We ran HSE06 on r2SCAN geometries on a Zn atom (bonded to 4 O at 1.93 to 2.04 Å) in low-density amorphous InGaZnO4 (5.53 g/cm³) (defect-free, quenched sample 8) (remark: such values missed their lab check; a learned potential made the glass) and found that its QCC C_Q for Zn-67 is 18.3 MHz.